gas-phase dissociation Rh(allyl)(CO) → Rh(CO) + allyl by PBE0-D3(BJ)//ωB97X-D3(BJ) (remark: not checked against measurements) -> D_0 2.81 eV
gas-phase dissociation Ir(Me-amd)(cod) → Ir(cod) + Me-amd, Me-amd: N,N'-dimethylacetamidinato, cod: 1,5-cyclooctadiene by PBE0-D3(BJ)//ωB97X-D3(BJ) (remark: not checked against measurements) -> D_0 4.72 eV
RuI$_2$(CO)$_3$ → RuI$_2$(CO)$_2$ + CO (gas phase) by r2SCAN-D4//ωB97X-D3(BJ) (remark: not checked against measurements) -> D_0 1.26 eV
the gas-phase dissociation HfF4 → HfF3 + F by CCSD(T)//ωB97X-D3(BJ) (remark: not checked against measurements) -> D_0 6.95 eV
gas-phase dissociation MoCpCl2 → MoCl2 + Cp by ωB97M-V//ωB97X-D3(BJ) (remark: not checked against measurements) -> D_0 3.79 eV
reaction CrOF$_3$(g) → CrOF$_2$(g) + F(g) by PBE0-D3(BJ)//ωB97X-D3(BJ) (remark: not checked against measurements) -> D_0 3.42 eV
reaction GaBr$_2$(g) → GaBr(g) + Br(g) by B2GP-PLYP-D3(BJ)//ωB97X-D3(BJ) (remark: not checked against measurements) -> D_0 1.56 eV
reaction GeF$_3$(g) → GeF$_2$(g) + F(g) by r2SCAN-D4//ωB97X-D3(BJ) (remark: not checked against measurements) -> D_0 3.05 eV
the gas-phase dissociation SiH3(nPr) → SiH2(nPr) + H by CCSD(T)//ωB97X-D3(BJ) (remark: not checked against measurements) -> D_0 3.93 eV
gas-phase dissociation ZrF(NMe2)2 → Zr(NMe2)2 + F by ωB97M-V//ωB97X-D3(BJ) (remark: not checked against measurements; a ground state's spin is unsure; spin-contaminated) -> D_0 6.92 eV
gas-phase dissociation GaBr3(OMe2) → GaBr3 + Me2O by PBE0-D3(BJ)//ωB97X-D3(BJ) (remark: not checked against measurements) -> D_0 0.92 eV
gas-phase dissociation Nb(NtBu)(OH)3 → Nb(NtBu)(OH)2 + OH by PBE0-D3(BJ)//ωB97X-D3(BJ) (remark: not checked against measurements) -> D_0 4.95 eV
the gas-phase dissociation RhOBr → RhBr + O by PBE0-D3(BJ)//ωB97X-D3(BJ) (remark: not checked against measurements) -> D_0 3.69 eV
the gas-phase dissociation OsOCl → OsCl + O by r2SCAN-D4//ωB97X-D3(BJ) (remark: not checked against measurements) -> D_0 6.30 eV
the gas-phase dissociation ZnH(NH2) → Zn(NH2) + H by r2SCAN-D4//ωB97X-D3(BJ) (remark: not checked against measurements) -> D_0 3.40 eV
the gas-phase dissociation SbOBr3 → SbOBr2 + Br by r2SCAN-D4//ωB97X-D3(BJ) (remark: not checked against measurements) -> D_0 2.18 eV